At the r2SCAN+rVV10 level, a MoS2 monolayer with an O adatom density of 0.7 nm⁻² (cell area 1.40 nm²) (remark: from a provisional projection) shows a mean O-S ICOHP (added O bonded to 1 S) of -12.47 eV and a mean O-S bond order ICOBI (added O bonded to 1 S) of 1.11.

According to HSE06 on r2SCAN geometries, a Zn atom (neighbours O at 1.95, 1.98 and 2.08 Å; nearest metal Zn at 2.77 Å; 1.77 Å from the defect) with the most spin in its sphere at an O vacancy (charge +1; the missing O was bonded to 1 In, 1 Ga and 2 Zn; nearest metals Zn at 1.8 Å, Zn at 1.8 Å, In at 2.6 Å, Ga at 2.9 Å and Zn at 3.5 Å) in amorphous In-Ga-Zn oxide (In:Ga:Zn = 5:1:6) (remark: a learned potential made the glass; it may ionize in a larger cell; this form is never the stable one in HSE06) has a net s spin on the atom (in its PAW sphere) of 0.061 electrons, a net p spin on the atom (in its PAW sphere) of 0.050 electrons and a net d spin on the atom (in its PAW sphere) of 0.005 electrons.

According to B3LYP-D4/C-PCM, the aqueous cleavage of the In-O bond of In(OH)2(H2O)-OSn(OH)3 (a cluster model of an oxide of In, Ga, Zn or Sn, such as IGZO or ITO) by HF2⁻ (extra explicit waters: 3, etchant: 1 M, path: new group binds to the metal first) (remark: this method missed its lab check; rough, as its top isn't a saddle; the metal has fewer neighbors than in many solids, so may react far more easily than its film; the metal may hold too few waters; ωB97M-V's barriers on metals are below measured ones; forms with a further bridge, which can be much lower, were left out) has a Gibbs energy rise at 25 °C (between the two points that set ωB97M-V's barrier) of 26.1 kJ/mol.

According to B2GP-PLYP-D3(BJ)//ωB97X-D3(BJ), the gas-phase dissociation Fe(acac)2 → Fe(acac) + acac (acac: acetylacetonato) (remark: not checked against measurements; a ground state's spin is unsure) has a bond dissociation energy at 0 K of 4.95 eV.

According to RPBE ΔSCF on r2SCAN+rVV10 geometries, a Si atom (in Cl2HSi; bonded to H and 2 Cl, and to Ni of the surface) of reacted SiHCl3 (split into Cl2HSi (on Ni) and Cl (on Al and Ni)) on bare NiAl(110) (coverage 1.08 per nm²) (remark: its lab check passed, but had no case like this; other products may be lower) has a core-level Si 2p3/2 binding energy (from the Fermi level, calibrated to one measured line) of 100.97 eV.

According to HISS, H interstitial in an amorphous In-Ga mixed oxide (In:Ga = 1:1 by moles of metal) (site average) (remark: a learned potential made the glass; not checked against measurements) has a lowest single-hop barrier (charge +1, the proton moves to another O) of 0.81 eV.

According to r2SCAN-D4/SMD//B3LYP-D4, the aqueous cleavage of the Si-N bond of Si(OH)3-NHSiH3 (a cluster model of silicon nitride) by F⁻ (1 further explicit water, etchant at 1 mol/L, associative path) (remark: this method missed its lab check; the change with temperature is unreliable; with so few waters the separated reactants lie too high, so the etchant seems too reactive; ωB97M-V's Si-N barriers are far below those from measured etch rates) has a log10 of the Eyring rate per bond in s⁻¹ (80 °C, 1 mol/L of etchant) of 5.8.

At the HSE06 + one-dimensional multiphonon theory level, an In atom occupying a Hf lattice site paired with an O vacancy in m-hafnia (O site with Hf coordination number 3 and average bond distance 2.08 Å, supercell moment 0 μB for charge -1, 1 μB for charge -2) (remark: such values missed their lab check badly, and real capture can be far faster) shows a direct multiphonon capture cross-section at 300 K (electron capture at charge -1) of 2e-18 cm², a direct multiphonon capture cross-section at 150 K (electron capture at charge -1) of 1.3e-19 cm², a direct multiphonon capture cross-section at 450 K (electron capture at charge -1) of 7.9e-18 cm², a direct multiphonon capture coefficient at 300 K (electron capture at charge -1) of 1.9e-11 cm³/s and an activation energy of the capture cross-section near 300 K (electron capture at charge -1) of 0.10 eV.

According to r2SCAN+rVV10//rev-vdW-DF2, CC(O)CC(C)O* → CC(C)O* + CCO* on Mo(321) (remark: not checked against measurements) has a reaction energy (each species adsorbed separately) of -0.18 eV.

According to DFT-LDA, h-BN-like Al0.67Sc0.33N with 8.33% Ga substitution on the cation sublattice, layers constrained to be planar (wz (0001) in-plane lattice, ε∥ = -2%, 1 SQS, Al28Sc16Ga4N48) (remark: not checked against measurements) has an energy relative to the wurtzite film of 347.0 meV per formula unit.

According to harmonic transition-state theory on optB88-vdW//rev-vdW-DF2, the reaction acac* → CH3C(O)CHC(CH2)O* + H* on Rh(111) (acac: acetylacetonate) (remark: the same calculation in rev-vdW-DF2 missed its lab check on barriers) has a log10 of the forward rate constant in s⁻¹ (200 °C) of 9.8, a log10 of the forward rate constant in s⁻¹ (300 °C) of 10.4, a log10 of the forward rate constant in s⁻¹ (400 °C) of 10.9 and a log10 of the backward rate constant in s⁻¹ (300 °C, per site at unit coverages) of 7.0.

According to rev-vdW-DF2, the reaction H2O2* → 2 OH* on Cu(111) (remark: this method missed its lab check) has an activation barrier from the adsorbed reactant of 0.08 eV and an energy of the transition state relative to the gas-phase reactant of -0.30 eV.

At the r2SCAN with HSE06 band edges level, a Br atom occupying a C lattice site in 4H-silicon carbide (space group P6_3mc) (Wyckoff site 2b, coordination number 4 with Si ligands, mean distance 1.88 Å, optimal growth conditions for this dopant, elemental-referenced chemical potentials -1.15 eV (Br) and -0.59 eV (C)) (remark: not converged with the cell's size; an unsure finite-size correction; not checked against measurements) shows a formation energy with Fermi level at valence band top (charge +3) of 2.27 eV and a formation energy with Fermi level in mid gap of 6.97 eV.

At the ωB97M-V//r2SCAN+rVV10 level, the reaction Si2H6(g) + H* → SiH3* + SiH4(g) (exchange with a surface group; the molecule's Si atom gives one of its own H atoms to the leaving group, and takes the surface's) at a surface Si atom at a step's edge on H-covered Si(001)-2×1 with unrebonded SB steps (4.73 nm² cell) (remark: not checked against measurements) shows an activation barrier (from the adsorbed state) of 1.73 eV, a transition-state energy (relative to the separated reactants) of 1.34 eV, a reverse barrier (from the adsorbed products) of 1.81 eV and an overall barrier (largest rise from any state to a later one, desorption included) of 1.73 eV.

According to r²SCAN, hydrogen trapped by the oxygen vacancy in ruthenium(IV) oxide (space group P4_2/mnm) (H coordinated by 3 Ru and 1 O) (remark: run without spin, though r2SCAN would give the crystal moments) has a Bader charge of H of -0.37 e and a Bader volume of H of 5.7 Å³.

According to CCSD(T)//ωB97X-D3(BJ), the gas-phase oxidative addition of SiH2Cl2 to PtCl2(CO)2 to form Pt(SiH2Cl)Cl3(CO)2 (remark: the same calculation in ωB97M-V missed its lab check on activation energies; part of the path wasn't followed, so the barrier may be higher; its basis overbinds saddles with such heavy atoms, so the barrier is probably too low) has an activation enthalpy at 298 K (from separated reactants, singlet path) of 189.8 kJ/mol.

At the r2SCAN ΔSCF on r2SCAN+rVV10 geometries level, a C atom (in C4H10NSi; bonded to 3 H and C) of reacted SiH3(NEt2) (split into C4H10NSi (on Ru) and 3 × H (on Ru)) on bare Ru(0001) (coverage 0.99 per nm²) (remark: its lab check passed, but had no case like this; other products may be lower; the hole is probably overscreened in this small cell; a charge-transfer final state, so the main line may lie higher) shows a core-level C 1s binding energy (from the Fermi level, calibrated to one measured line) of 285.07 eV.

According to r2SCAN-D4//ωB97X-D3(BJ), the formation of F⁻ and neutral TaF4(thf) by DEA to TaF5(thf) in the gas phase (thf: tetrahydrofuran) (remark: not checked against measurements) has a thermochemical threshold energy at 0 K of 3.17 eV.

At the rev-vdW-DF2 level, COOH adsorbed on Si-terminated TaSi2(10-12) shows a net Bader charge on the adsorbate of -0.90 e, a work function change on adsorption (one adsorbate per 1.53 nm²) of -0.01 eV and a highest harmonic wavenumber of the adsorbate of 3493 cm-1.

According to ωB97M-V//PBE0-D3(BJ), the gas-phase reaction Sc(NEtMe)3 → ScH(NEtMe)2 + MeN=CHMe (remark: not checked against measurements; the saddle lies below the separated products) has an activation enthalpy at 298 K (one step) of 86.7 kJ/mol, a Gibbs energy of activation at 298 K and 1 bar (one step) of 88 kJ/mol, a Gibbs energy of activation at 500 K and 1 bar (one step) of 89 kJ/mol and a Gibbs energy of activation at 700 K and 1 bar (one step) of 90 kJ/mol.

According to harmonic transition-state theory on optB88-vdW//rev-vdW-DF2, SiH3* decomposition to SiH2* + H* on the Si termination of C49-TiSi2(021) in the a < c < b cell setting (remark: the same calculation in rev-vdW-DF2 missed its lab check on barriers) has a log10 of the forward rate constant in s⁻¹ (200 °C) of 7.6, a log10 of the forward rate constant in s⁻¹ (300 °C) of 8.6, a log10 of the forward rate constant in s⁻¹ (400 °C) of 9.2 and a log10 of the backward rate constant in s⁻¹ (300 °C, per site at unit coverages) of 8.9.

At the ωB97M-V//PBE0-D3(BJ) level, gaseous WO2Cl shows a ground-state spin multiplicity of 2.

At the RPBE//rev-vdW-DF2 level, the reaction H2* + Cl* → HCl* + H* on Mo/Si-terminated tetragonal MoSi2(110) shows an activation barrier from the separately adsorbed reactants of 1.33 eV.

According to HSE06 on r2SCAN+rVV10 geometries, rutile TiO2–SnO2 with (110) superlattice ordering (alternating 2 and 2 cation layers, stress-free, space group P-1) (remark: not checked against measurements) has a calculated band gap of 3.58 eV.

At the RPBE level, a single S adatom on Co(0001) shows a distance to the nearest Co atom (at its lowest site) of 2.21 Å, a height above the clean surface's outermost atom (at its lowest site) of 1.66 Å, a Bader charge (at its lowest site) of -0.61 e, a magnitude of its Hirshfeld spin moment (at its lowest site) of 0.08 μB and an energy in the hcp hollow less that in the fcc hollow of -0.039 eV.

According to LAK on r2SCAN geometries, an H atom (neighbours Zn at 1.77 Å (which has 4 O), In at 1.94 Å (4 O), Zn at 1.95 Å (3 O); nearest O at 2.54 and 2.61 Å) at an O vacancy holding two H (charge +1; as two H on metals; the missing O was bonded to 2 In and 2 Zn; nearest metals Zn at 2.0 Å, In at 2.0 Å, Zn at 2.2 Å, In at 2.9 Å and Ga at 3.0 Å) in In-Ga-Zn oxide (amorphous, 1:1:4 metal atomic ratio) (remark: a learned potential made the glass; the structure isn't a minimum in HSE06; this form is never the stable one in HSE06) has an isotropic ¹H hyperfine coupling of 65.7 MHz, a principal ¹H hyperfine value (smallest in size) of 63.2 MHz, a principal ¹H hyperfine value (middle in size) of 64.3 MHz and a principal ¹H hyperfine value (largest in size) of 69.4 MHz.

According to r²SCAN, a Ga atom (bonded to 4 O; 3.05 Å from the defect) at an O vacancy holding one H (charge +1; as H on metal; the missing O was bonded to 2 Ga and 1 Zn; nearest metals Zn at 2.0 Å, Ga at 2.5 Å, Ga at 3.3 Å, In at 3.6 Å and In at 3.7 Å) in amorphous InGaZnO4 of low density (4.75 g/cm³) (remark: such values missed their lab check; a learned potential made the glass; includes a lasting rearrangement of the glass) has a quadrupole coupling C_Q of ⁷¹Ga of -9.7 MHz and a field-gradient asymmetry η of 0.69.

At the a collision-limit estimate on ωB97M-V//PBE0-D3(BJ) level, the gas-phase reaction SbH2(SMe) → SbH2 + SMe (remark: not checked against measurements) shows a log10 of an upper bound on the high-pressure rate constant in s⁻¹ (200 °C) of -7.4, a log10 of an upper bound on the high-pressure rate constant in s⁻¹ (300 °C) of -3.1 and a log10 of an upper bound on the high-pressure rate constant in s⁻¹ (400 °C) of 0.0.

According to B3LYP-D4/C-PCM with no outer waters, AuCl2(H2O)2⁺ (aq) (singlet, square-planar structure) has a highest harmonic wavenumber of 3729 cm-1.

At the HISS level, oxygen vacancy near the a-SiO2/a-InGaZnO4 interface (model 2) (5.4 Å into the amorphous SiO2 from interface 1, total charge 0, reaction: Si-Si + H2O → Si-OH + H-Si) (remark: one path at one site in one model; may include a change elsewhere in the stack; not checked against measurements) shows an energy of the initial state relative to the neutral site alone and H2O in the gas of -0.38 eV, an energy of the transition state relative to the neutral site alone and H2O in the gas of 2.33 eV and an energy of the final state relative to the neutral site alone and H2O in the gas of -0.46 eV.

According to r2SCAN+rVV10, one H2O molecule in hydrogenated amorphous carbon (a-C:H) with 36% H (modelled as C96H54) (at one cell's lowest site, centred 2.35 Å from the nearest atom of the undisturbed glass, closest contact H to H 1.95 Å, at rest) (remark: the glass is a bond-switching model; for the intact gas, which may also react with the glass) has a harmonic wavenumber of the guest with the glass held still (7th highest mode) of 150 cm-1.

At the ωB97M-V/SMD//B3LYP-D4 level, the second intermediate in the aqueous cleavage of the Si-O bond of Si(OH)3-OAl(OH)2(H2O) (a cluster model of a silicate of Al) by water (helped by H3PO4) (3 further explicit waters, etchant at 1 mol/L, associative path; at this point: adduct) shows a Si-O Wiberg bond order (bond to the leaving group) of 0.45, an intrinsic atomic orbital charge on the central Si of 1.89 e and an intrinsic atomic orbital charge on the leaving O of -0.85 e.